Computed values

Formula	Space group	Case	Theory	Remark	Result
Na3PdIn3O8	C2/m	-	HSE06	-	calculated least direct gap 2.75 eV
Ba2(BO3)Br	P-3m1	-	HSE06	-	calculated least direct gap 4.89 eV
LaRhTe	F-43m	-	r2SCANh	-	volume 25 Å³/atom
AgCo6Y12	Im-3	-	r2SCAN	-	density 5.56 g/cm³; energy above competing phases 32 meV/atom; cohesive energy 4.32 eV/atom; states at Fermi level 0.84 per eV per atom
(10-10) GaVTiN surface	P63mc	-	r2SCAN	-	work function 3.8 eV
IrO3	R-3c	-	r2SCAN	-	bulk modulus 131 GPa
(210) CoSeS surface	P213	-	r2SCAN	-	work function 5.3 eV
Sn7Ti3O20	Cmmm	-	AMSET (on r2SCAN's bands)	-	mobility of electrons in the cell 15.1 cm²/(V s); mobility of holes in the cell 21.3 cm²/(V s)
Mn2Ni	Pnma	-	r2SCAN	-	shear modulus 58 GPa; Young's modulus 149 GPa
MnBaRbO4	Pnma	-	r2SCAN+U	the magnetic order is undecided	largest atomic moment 1.53 μB; magnetisation 0.19 T; lead of parallel spins over the best other order 0.0 meV per magnetic atom
Cu2Ga2Te3S	C2	-	r2SCAN+rVV10	-	volume 25 Å³/atom
V2LiO5	Pmn21	-	r2SCAN+U	-	energy of formation -2.4 eV/atom
Pd2PtCu	Cmmm	(021) surface	r2SCAN	-	work function 5.2 eV
MgBiO3	R3	-	r2SCAN	-	shear modulus 59 GPa; Young's modulus 152 GPa
AlFe7	Im-3m	-	r2SCAN+DMFT at 600 K with a fixed double counting	-	magnetic ions' share of the states at the poorer edge of the gap by DMFT, taken as 0 if there is no gap or a wide band sets it 0.00 %; mean lasting moment of the Fe atoms by DMFT 1.49 μB
YHfF7	P21	-	G0W0 with spin-orbit coupling	-	calculated band gap 11.6 eV
(100) PaLi3Se4 surface	P2/c	-	r2SCAN	-	surface energy 0.3 J/m2
(102) MnMg3Te4 surface	I-42m	-	r2SCAN	-	ionization energy 5.8 eV
FeNdSi	P4/nmm	-	PBEsol	-	shear modulus 49 GPa; Young's modulus 123 GPa
hexagonal InFeO3	P63/mmc	-	G₀W₀@HSE06	-	least direct gap within one spin by G0W0 from HSE06 3.88 eV; splitting of the conduction edge between the spins by G0W0 from HSE06 0.00 eV; band gap by G0W0 from HSE06 3.86 eV; splitting of the valence edge between the spins by G0W0 from HSE06 0.00 eV
Ca2PdSi	P21/m	-	r2SCAN	-	volume 25 Å³/atom
Mn6SiB2	Immm	-	r2SCAN	-	energy of formation -0.2 eV/atom
HfSe2S	P21/m	-	HSE06	-	calculated band gap 0.8 eV
ilmenite-type KSbO3	-	-	r2SCAN+rVV10	-	energy of formation -1.8 eV/atom
Ir2NiBa	R3m	-	r2SCAN	the magnetic order is undecided	largest atomic moment 0.55 μB; magnetisation 0.00 T; size of the spin polarisation at Fermi level 0.00 %; lead of parallel spins over the best other order -3 meV per magnetic atom
MgNi2F6	P-31m	-	a test of r2SCAN+U's magnetic order (no splitting calculated)	not an altermagnet	mean altermagnetic splitting in HSE06 0.000 eV
AlGd3O6	Cmc21	-	r2SCAN	-	volume 14 Å³/atom
Li6O5AsCl	F-43m	-	r2SCAN	-	net moment 0.0 μB/atom
Hf3Fe2Si3	Cmcm	-	r2SCAN	-	bulk modulus 159 GPa
Al4BaO7	C2/c	-	r2SCAN	-	volume 14 Å³/atom
monoclinic Li3BN2	-	ion: Li, by: vacancy, directions: 1	a search for hops corrected in HSE06 (with a learned potential, which alone relaxed some or all structures)	-	migration barrier for Li by vacancies along the easiest path, by HSE06 0.35 eV
Cu3AsSe2S2	C2	-	r2SCAN	-	shear modulus 30 GPa; Young's modulus 80 GPa